Simulation summary

- HfZrTaS6 in P312, sheet, 2 layers: r²SCAN+D3(BJ) mean NN distance 2.489 Å, thickness d from the bottommost to the topmost atom 8.844 Å, average spacing between adjacent layers 5.892 Å
- TaW3SSe7 in Cm, neutral Se vacancy (site 3 of 7), 24-atom cell: r²SCAN+D3(BJ) DOS within ~0.4 eV of EF 0.125 states/eV per atom
- PtPb2 in I4/mcm, (100) surface, 7.0 Å film: r2SCAN (remark: doubtful) DOS within ~0.2 eV of EF 0.368 states/eV per atom
- Ti3Ta2C5(010) in Immm, orthorhombic, 8.7 Å slab: HSE06 (remark: doubtful: it includes the strain energy of another functional's geometry) surface energy γ 1.76 J m-2
- Sn3Ge3Si in Cm, monoclinic, substitutional N impurity at the Ge site (site 3 of 6), with 8.33% nitrogen: r2SCAN a 13.80 Å, length of lattice vector b 4.281 Å, c 12.68 Å, average of the 4 shortest interatomic distances from the doping site 2.293 Å, per-atom volume change ΔV/V0 -2.791 %
- PtVSSe3 in Cm, monoclinic, freestanding sheet, 1L nanosheet: rVV10 ΔHf -0.40 eV per atom
- TlLi2I3 in P-4m2, tetragonal: WC incompressibility 17 GPa
- BiInAu(11-20) in P3m1, trigonal, 9.4 Å slab: HSE06 (remark: doubtful) DOS within ~0.2 eV of EF 0.320 states/eV per atom
- AlMoV2 in P42/mmc, tetragonal, substitutional Ta impurity at the Mo site, 1 of 8 replaced: r2SCAN substitutional energy 0.41 eV
- RhLaGe(001) in C2/m, monoclinic, 10.4 Å slab: PBEsol DOS within ~0.2 eV of EF 0.562 states/eV per atom
- AuRhAg2 in Cmmm, orthorhombic: HISS DOS within ~0.4 eV of EF 0.253 states/eV per atom, spin polarisation of the electronic states near the Fermi level -22.28 %, largest local spin magnetic moment μ_spin 1.470 Bohr magnetons
- Cs2AuAs in Cmcm, neutral Au vacancy, 32-atom cell: PBEsol (remark: doubtful: the moment doesn't fit the electron count, so bands are partly filled on this k-mesh) net spin magnetic moment per cell 0.723 Bohr magnetons, largest local spin magnetic moment μ_spin 0.117 Bohr magnetons
- Sn2Cu2PtNiSc2 in P-4m2, tetragonal: mBEEF theoretical band-gap energy 0.00 eV
- Hf2Mg3 in R-3m, rhombohedral: PET-MAD-S 1.6 (machine-learned potential) min. optical phonon freq. at Γ (imag. as negative) 52.16 1/cm
- Sn5Ge4Si in Cm: MACE-MPA-0 (machine-learned potential) ΔHf 0.07 eV per atom
- PdNiPt4Ir6 in P-1, triclinic: vdW-DF2 DOS within ~0.4 eV of EF 1.320 states/eV per atom